Computed values

monoclinic S3Se5Sn4 (Cm), Cm chemical order, 50% hetero-pairs | PBE+D3(BJ) | atomic volume: 24.3 Å³ per atom
orthorhombic HgMg2SSe2 (Cmc21) | PBEsol | atomic volume: 25.8 Å³ per atom
trigonal AlBInN3 (P3m1) | PET-OMat-S (machine-learned potential) | atomic volume: 10.8 Å³ per atom
ZrZnP (P-62m), +1.2% uniaxial strain along [0001] | PBE | atomic volume: 16.3 Å³ per atom